crystal & case & functional & remark & result \\
\hline
reaction Si2H6* → 2 SiH3* on Si-terminated CoSi2(111) precovered with 1.3 iPr-amd per nm² & 1.49 nm² cell, iPr-amd: N,N'-diisopropylacetamidinate & harmonic transition-state theory on RPBE//rev-vdW-DF2 & the reactant is unbound in this method, so this means little & log10 of the forward rate constant in s⁻¹ (200 °C) -11.8; log10 of the forward rate constant in s⁻¹ (300 °C) -7.9; log10 of the forward rate constant in s⁻¹ (400 °C) -5.1 \\
H-transfer step from adsorbed RuO$_{3}$(OH) to the Ru(10$\bar{1}$1) surface, RuO$_{3}$(OH)* → RuO$_{4}$* + H* & - & harmonic transition-state theory on RPBE//rev-vdW-DF2 & a bond is so stretched that an adsorbate may be little more than its pieces; the barrier may be far too high, as the path may not begin at the reactant's lowest pose & log10 of the forward rate constant in s⁻¹ (200 °C) -0.7; log10 of the forward rate constant in s⁻¹ (300 °C) 1.7 \\
the reaction Rh(cod)(Cp)* → Rh(Cp)* + cod* on Rh(111) precovered with 7.6 O per nm² & 1.57 nm² cell, cod: 1,5-cyclooctadiene & harmonic transition-state theory on optB88-vdW//rev-vdW-DF2 & the same calculation in rev-vdW-DF2 missed its lab check on clean surfaces' barriers; the layer rearranges into a higher form than its reference, and a lower one may exist; the layer has a lower arrangement that the search missed; the saddle has no imaginary mode on a rigid slab; the search may have missed a lower arrangement of the layer; DFT didn't follow the whole path; may be too fast, as any rise to the separated fragments isn't counted & log10 of the forward rate constant in s⁻¹ (200 °C) -7.7; log10 of the forward rate constant in s⁻¹ (300 °C) -4.2; log10 of the forward rate constant in s⁻¹ (400 °C) -1.7 \\
Al(CH$_{3}$)ClI(ads) → Al(CH$_{3}$)Cl(ads) + I(ads) on Al/Cu-terminated θ-CuAl$_{2}$(101) & - & harmonic transition-state theory on RPBE//rev-vdW-DF2 & - & log10 of the forward rate constant in s⁻¹ (200 °C) 11.4; log10 of the forward rate constant in s⁻¹ (300 °C) 11.6; log10 of the forward rate constant in s⁻¹ (400 °C) 11.8; log10 of the backward rate constant in s⁻¹ (300 °C, per site at unit coverages) 10.1; log10 of the reaction probability per collision from the gas (300 °C) -0.4 \\
reaction Ir(MeCp)(chd)* + O* → Ir(MeCp)* + cyclo[CH(O)CHCH2CH2CHCH]* on Ir(100) & chd: 1,3-cyclohexadiene & harmonic transition-state theory on optB88-vdW//rev-vdW-DF2 & the same calculation in rev-vdW-DF2 missed its lab check on barriers; an adsorbate's ring lies on the surface, and has nearly left its metal; the path may rise further; the barrier may be far too high, as the path may not begin at the reactant's lowest pose; only an estimate, as no saddle converged & log10 of the forward rate constant in s⁻¹ (200 °C, per site at unit coverages) -1.2; log10 of the forward rate constant in s⁻¹ (300 °C, per site at unit coverages) 1.2; log10 of the forward rate constant in s⁻¹ (400 °C, per site at unit coverages) 3.0 \\
the reaction MoH2Cp2* → MoHCp2* + H* on Mo(321) precovered with 6.6 CO per nm² & 1.67 nm² cell & harmonic transition-state theory on optB88-vdW//rev-vdW-DF2 & the same calculation in rev-vdW-DF2 missed its lab check on clean surfaces' barriers; an adsorbate's ring lies on the surface, and has nearly left its metal; may be too fast, as any rise to the separated fragments isn't counted & log10 of the forward rate constant in s⁻¹ (200 °C) 7.2; log10 of the forward rate constant in s⁻¹ (300 °C) 8.3; log10 of the forward rate constant in s⁻¹ (400 °C) 9.0 \\
reaction Hf(N(CH3)2)(NH3)(Cp)* → Hf(N(CH3)2)(NH2)(Cp)* + H* on Hf/N-terminated HfN(100) & - & harmonic transition-state theory on RPBE//rev-vdW-DF2 & the barrier may be too low, as DFT didn't follow the whole path & log10 of the forward rate constant in s⁻¹ (200 °C) 9.2; log10 of the forward rate constant in s⁻¹ (300 °C) 9.9; log10 of the forward rate constant in s⁻¹ (400 °C) 10.4; log10 of the backward rate constant in s⁻¹ (300 °C, per site at unit coverages) -8.7 \\
the reaction SiH2I2* → SiH2I* + I* on Si-terminated tetragonal MoSi2(112) precovered with 8.1 Cl per nm² & 1.24 nm² cell & harmonic transition-state theory on RPBE//rev-vdW-DF2 & the surface itself rearranges; the layer has a lower arrangement that the search missed; the layer rearranges into a higher form than its reference, and a lower one may exist; may include a further rebuilding of the surface; the barrier may be too low, as DFT didn't follow the whole path; the reactant is unbound in this method, so this means little & log10 of the forward rate constant in s⁻¹ (200 °C) -16.9; log10 of the forward rate constant in s⁻¹ (300 °C) -11.7; log10 of the forward rate constant in s⁻¹ (400 °C) -8.1 \\